First-principles data

Within r2SCAN+rVV10, a neutral Fe-on-Zr antisite (14-fold site) in Zr6FeGa2 (space group P-62m) (27-atom cell, from the pure elements) (remark: doubtful: it includes the strain energy of another functional's geometry) is found to have an energy of formation of 0.8 eV.
Iridium-site hafnium (Hf_{Ir}) (13-fold site) in Ir3Si (space group I4/mcm, #140) (1 of 24 replaced) was studied in DFT-PBEsol, where its ΔE_sub equals -1.3 eV.